{"compound": "beta-Sn3N4", "method": "TASK", "conduction-band effective mass [mₑ]": 0.15}
{"compound": "Al3Pt2", "space_group": "P-3m1", "system": "Ga_Al defect (6-fold site), 1 out of 27", "method": "DFT-r2SCAN", "substitutional energy [eV]": 0.77}
{"compound": "IrKF6", "space_group": "R-3m", "method": "DFT (LDA)", "remark": "doubtful: it includes the strain energy of another functional's geometry", "heat of formation [eV atom⁻¹]": -2.14}
{"compound": "In2S3", "space_group": "R-3c", "system": "Al_In defect, 1 out of 12", "method": "DFT-r2SCAN", "lattice constant a [Å]": 6.553, "unit-cell edge length c [Å]": 17.63, "average of the 6 shortest interatomic distances from the doping site [Å]": 2.471, "relative change in mean atomic volume [%]": -2.007}
{"compound": "Ir7V", "space_group": "Fm-3m", "system": "Vac_V⁰ defect, Ir-rich limit, 32-atom supercell", "method": "DFT-r2SCAN", "remark": "doubtful", "formation enthalpy [eV]": 0.99}
{"compound": "Zn2MgS2Se", "space_group": "P3m1", "system": "Te_S defect (site 4 of 4), 1 out of 16", "method": "DFT-HSE06", "calculated widest band gap in the vicinity of the Fermi level [eV]": 2.768, "calculated energy of the lowest unoccupied state relative to the highest occupied state [eV]": 2.768}
{"compound": "ZnCdBeTe3", "space_group": "P3m1", "system": "(11-20) facet, slab thickness = 4.3 Å", "method": "WC", "IP [eV]": 5.59}
{"compound": "Mg2Ge", "space_group": "P31m", "system": "Zn substituting for Mg (4-fold site), 1 in 18", "method": "MN12-L", "electronic density of states near the Fermi level (within about 0.4 eV) [states/eV per atom]": 0.151}
{"compound": "AlInSe2", "space_group": "R3m", "system": "(11-20) facet, slab thickness = 7.4 Å", "method": "DFT-HSE06", "IP [eV]": 5.74}
{"compound": "Ga3B2NP4", "space_group": "R3m", "method": "DFT-PBEsol", "Hill shear modulus [GPa]": 79.61, "E_Hill [GPa]": 195.5, "C11 [GPa]": 221.2, "C12 [GPa]": 61.79, "C13 [GPa]": 56.94, "C33 [GPa]": 290.8}
{"compound": "Pt4Se3SO16", "space_group": "Imm2", "method": "mBEEF", "calculated VBM–CBM gap [eV]": 0.32}
{"compound": "MnFe2CoPt2", "space_group": "P4mm", "system": "(110) surface, 5.6 Å film", "method": "rMS-RPBEl", "work function φ [eV]": 4.62}
{"compound": "HgCd2SeTe2", "space_group": "C2", "system": "As_Te defect, 1 out of 8", "method": "PBEsol+D3(BJ)", "remark": "doubtful: it includes the strain energy of another functional's geometry", "substitutional energy [eV]": 0.95}
{"compound": "InAl3La4Se8", "space_group": "Cm", "method": "DFT-PBEsol", "average volume per atom [Å3/atom]": 24.3}
{"compound": "BaSbAs", "space_group": "P2_1/m", "system": "(010) facet, slab thickness = 10.7 Å", "method": "DFT-HSE06", "remark": "doubtful: it includes the strain energy of another functional's geometry", "surface energy γ [J/m^2]": 0.49}
{"compound": "PdK2Te2", "space_group": "Immm", "system": "(100) facet, slab thickness = 12.0 Å", "method": "DFT-r2SCAN", "nearest-neighbor distance averaged over all atoms [Å]": 2.939, "z_max − z_min of the slab's atomic positions [Å]": 10.25, "shortest interatomic distance [Å]": 2.531}
{"compound": "Cs3CoH6", "space_group": "Fm-3m", "system": "neutral H vacancy, 30-atom cell, from the pure elements", "method": "DFT-HSE06", "remark": "doubtful: it includes the strain energy of another functional's geometry", "formation enthalpy [eV]": 0.77}
{"compound": "In3Ga5Sb8", "space_group": "P-4m2", "system": "Cd substituting for In (site 2 of 2), 1 in 6", "method": "r2SCAN+D3(BJ)", "remark": "doubtful", "substitutional energy [eV]": 0.46}
{"compound": "Cu2CaGe", "space_group": "P6_3/mmc", "system": "Cu_i⁰ defect, 32-atom simulation cell", "method": "vdW-DF3-opt1", "electronic density of states near the Fermi level (within about 0.4 eV) [states/eV per atom]": 0.333}
{"compound": "CoTi", "space_group": "Cmcm", "system": "(001) facet, slab thickness = 4.0 Å", "method": "HSE12", "remark": "doubtful: it includes the strain energy of another functional's geometry", "surface energy γ [J/m^2]": 2.45}
{"compound": "AlCu4Y5", "space_group": "P4/mmm", "method": "PET-OMat-S (machine-learned potential)", "lowest q = 0 optical phonon frequency ν_opt (minus sign if imaginary) [1/cm]": 46.44}
{"compound": "Pd4MgSb", "space_group": "C2/m", "method": "BEEF-vdW", "electronic density of states near the Fermi level (within about 0.4 eV) [states/eV per atom]": 0.380}
{"compound": "Pd3Ba4", "space_group": "I-43d", "system": "Au_Pd defect, 1 out of 12", "method": "optPBE-vdW", "remark": "doubtful: it includes the strain energy of another functional's geometry", "substitutional energy [eV]": -0.34}
{"compound": "Ni5As2", "space_group": "C2/c", "system": "neutral Ni vacancy (11-fold site), 28-atom cell, Ni-rich", "method": "AM05", "remark": "doubtful: it includes the strain energy of another functional's geometry", "formation enthalpy [eV]": 0.32}
{"compound": "NbMnIrAl", "space_group": "F-43m", "system": "(110) surface, 4.3 Å film", "method": "DFT-r2SCAN", "remark": "doubtful", "surface energy γ [J/m^2]": 1.88}
{"compound": "Ba5Se4Te", "space_group": "I4/m", "method": "LAK", "remark": "doubtful: it includes the strain energy of another functional's geometry", "heat of formation [eV atom⁻¹]": -2.24}
{"compound": "Ba4TeSeH4", "space_group": "Cmmm", "method": "DFT-PBEsol", "conduction-band effective mass [mₑ]": 0.43}
{"compound": "Hf6C5", "space_group": "R-3m", "system": "neutral Hf vacancy (site 3 of 3), 33-atom cell", "method": "AM05", "electronic density of states near the Fermi level (within about 0.4 eV) [states/eV per atom]": 0.331}
{"compound": "ScLaP", "space_group": "I4/mmm", "method": "PET-OMat-S (machine-learned potential)", "C44 [GPa]": 26.61, "Poisson's ratio (Hill)": 0.287}
{"compound": "Mo3VS3Te5", "space_group": "P1", "system": "neutral Te vacancy (site 4 of 5), 24-atom cell, from the pure elements", "method": "rMS-RPBEl", "remark": "doubtful: it includes the strain energy of another functional's geometry", "formation enthalpy [eV]": 1.78}
{"compound": "GaIn5P4As2", "space_group": "P-4m2", "system": "Ge_In defect (next to 2 As and 2 P), 1 out of 10", "method": "DFT-r2SCAN", "substitutional energy [eV]": 1.50}
{"compound": "HfTa2Se6", "space_group": "C2/m", "system": "sheet, 1 layer", "method": "optB88-vdW", "remark": "doubtful: it includes the strain energy of another functional's geometry", "heat of formation [eV atom⁻¹]": -0.92}